Simulation summary

| Compound | Space group | Theory | Result |
|---|---|---|---|
| MnO8Pd3 | R-3m, #166 | r²SCAN | rms displacement along one axis at 0 K (Mn) 0.036 Å; rms displacement along one axis at 0 K (Pd) 0.030 Å; rms displacement along one axis at 0 K (O) 0.051 Å |
| Ag2MgSnTe4 | I-4 | r2SCAN+rVV10 | rms displacement along one axis at 0 K (Ag) 0.055 Å; rms displacement along one axis at 0 K (Mg) 0.065 Å; rms displacement along one axis at 0 K (Sn) 0.042 Å; rms displacement along one axis at 0 K (Te) 0.045 Å |